{"formula": "Pnma Ru4Si3(001) on R-3m GaGeTe(0001)", "xc": "r2SCAN+rVV10", "remark": "this method failed a lab check: work of separation", "work of separation [J/m²]": 0.777}
{"formula": "CoSn2 (101)/AlN (10-10) interface, fit 3", "xc": "r2SCAN+rVV10", "remark": "this method failed a lab check: work of separation", "work of separation [J/m²]": 1.43}
{"formula": "Au (110)/cubic CuI (110) interface", "xc": "r2SCAN+rVV10", "remark": "this method failed a lab check: work of separation", "work of separation [J/m²]": 0.985}
{"formula": "BaF2 (111)/La2TiO5 (001) interface", "xc": "r2SCAN+rVV10", "work of separation [J/m²]": 1.01, "shortest distance across [Å]": 1.99, "interface dipole [eV]": 0.0736}
{"formula": "Fe (110)/Co2B (211) interface", "xc": "r2SCAN+rVV10", "work of separation [J/m²]": 5.31, "shortest distance across [Å]": 1.97, "contact potential [eV]": -0.0515}
{"formula": "I4/mmm Ba4As2O(001) on P63/mmc MoTe2(0001)", "xc": "r2SCAN+rVV10", "work of separation [J/m²]": 0.423, "shortest distance across [Å]": 3.49, "interface dipole [eV]": -1.09}
{"formula": "Pt3Ge2 (100)/Ag (111) interface", "xc": "r2SCAN+rVV10", "work of separation [J/m²]": 2.53, "shortest distance across [Å]": 2.64, "contact potential [eV]": 0.595}
{"formula": "Fm-3m Mg2Si(110) on Fd-3m La2Zr2O7(110)", "xc": "r2SCAN+rVV10", "work of separation [J/m²]": 0.814, "shortest distance across [Å]": 1.95, "interface dipole [eV]": 1.12}
{"formula": "TaN (10-10) (P-6m2)/SrGa4O7 (100) interface", "xc": "r2SCAN+rVV10", "remark": "this method failed a lab check: work of separation", "work of separation [J/m²]": 2.06}
{"formula": "I4/mmm Na2HgO2(110) on Fm-3m PbF2(110)", "xc": "r2SCAN+rVV10", "work of separation [J/m²]": 0.483, "shortest distance across [Å]": 2.25, "interface dipole [eV]": -0.477}
{"formula": "VFeSb (110)/cubic ZrO2 (110) interface", "xc": "r2SCAN+rVV10", "work of separation [J/m²]": 1.75, "shortest distance across [Å]": 1.86, "interface dipole [eV]": 1.41}
{"formula": "P63/mmc Ru(10-10) on P-4m2 Ga2AsP(001) [zincblende (100)]", "xc": "r2SCAN+rVV10", "remark": "this method failed a lab check: work of separation", "work of separation [J/m²]": 3.41}
{"formula": "Pm-3m CuAu3(100) on P212121 BaSiO3(001)", "xc": "r2SCAN+rVV10", "remark": "this method failed a lab check: work of separation", "work of separation [J/m²]": 0.816}
{"formula": "Sn (100)/Th (111) interface", "xc": "r2SCAN+rVV10", "work of separation [J/m²]": 2.20, "shortest distance across [Å]": 3.23, "contact potential [eV]": 0.368}
{"formula": "FeSe2 (010)/MgO (100) interface, fit 2", "xc": "r2SCAN+rVV10", "work of separation [J/m²]": 0.395, "shortest distance across [Å]": 2.90, "interface dipole [eV]": 0.248}
{"formula": "I41/amd YSi2(103) on P4/mmm CoPt(001)", "xc": "r2SCAN+rVV10", "work of separation [J/m²]": 4.04, "shortest distance across [Å]": 2.34, "contact potential [eV]": -0.937}
{"formula": "Pb2O3 (100)/GaAs (110) interface", "xc": "r2SCAN+rVV10", "work of separation [J/m²]": 1.08, "shortest distance across [Å]": 1.75, "interface dipole [eV]": 0.171}
{"formula": "TiS2 (0001)/SnS (100) interface", "xc": "r2SCAN+rVV10", "work of separation [J/m²]": 0.444, "shortest distance across [Å]": 3.17, "interface dipole [eV]": 1.34}
{"formula": "Ti9Se2 (010)/DyH2 (110) interface", "xc": "r2SCAN+rVV10", "work of separation [J/m²]": 1.55, "shortest distance across [Å]": 1.97, "contact potential [eV]": 2.18}
{"formula": "Ir3Si (101)/Sc2O2S (0001) interface", "xc": "r2SCAN+rVV10", "remark": "this method failed a lab check: work of separation", "work of separation [J/m²]": 1.31}
{"formula": "FeCo (110)/Au (110) interface", "xc": "r2SCAN+rVV10", "work of separation [J/m²]": 3.35, "shortest distance across [Å]": 2.57, "contact potential [eV]": -0.104}
{"formula": "Mo2N (101)/BP (110) interface", "xc": "r2SCAN+rVV10", "remark": "this method failed a lab check: work of separation", "work of separation [J/m²]": 3.71}
{"formula": "Fm-3m PtSn2(110) on Pnma LaScO3(001), fit 2", "xc": "r2SCAN+rVV10", "remark": "this method failed a lab check: work of separation", "work of separation [J/m²]": 0.807}
{"formula": "Re (0001)/Lu2Ti2O7 (110) interface", "xc": "r2SCAN+rVV10", "remark": "this method failed a lab check: work of separation", "work of separation [J/m²]": 1.18}
{"formula": "RbLuSe2 (11-20)/GaAs (110) interface, fit 3", "xc": "r2SCAN+rVV10", "work of separation [J/m²]": 0.550, "shortest distance across [Å]": 2.51, "interface dipole [eV]": -1.03}
{"formula": "Fm-3m Al(100) on Cmce KO(110), fit 4", "xc": "r2SCAN+rVV10", "remark": "this method failed a lab check: work of separation", "work of separation [J/m²]": 1.43}
{"formula": "ScVO4 (101)/Si (110) interface", "xc": "r2SCAN+rVV10", "work of separation [J/m²]": 1.12, "shortest distance across [Å]": 1.72, "interface dipole [eV]": -1.16}
{"formula": "cubic La (111)/Fe3Al2Si4 (010) interface", "xc": "r2SCAN+rVV10", "work of separation [J/m²]": 3.11, "shortest distance across [Å]": 2.98, "contact potential [eV]": -0.559}
{"formula": "TaMoN (001)/TiC (100) interface, fit 2", "xc": "r2SCAN+rVV10", "work of separation [J/m²]": 1.58, "shortest distance across [Å]": 2.34, "contact potential [eV]": -1.90}
{"formula": "P-6m2 MoC(10-10) on Fm-3m NbN(100)", "xc": "r2SCAN+rVV10", "work of separation [J/m²]": 3.78, "shortest distance across [Å]": 2.00, "contact potential [eV]": 2.46}
{"formula": "TaNi2 (110)/ZrSe2 (0001) interface", "xc": "r2SCAN+rVV10", "remark": "this method failed a lab check: work of separation", "work of separation [J/m²]": 1.40}
{"formula": "Pm-3m YPt3(100) on C2/m Al2O3(100)", "xc": "r2SCAN+rVV10", "remark": "this method failed a lab check: work of separation", "work of separation [J/m²]": 1.07}